Calculated properties

GeSb2Te4, Cd substituting for Sb (site 1 of 2) in a sheet, 1 in 8 / PBE / calculated widest gap near the Fermi level: 0.426 eV / calculated gap between filled and empty levels: 0.000 eV